Simulation summary

At the r²SCAN + SOC level, K3(HF)2(HSO4)(SO4) [C2] shows a valence spin splitting of 2 meV and a conduction spin splitting of 0.00 meV.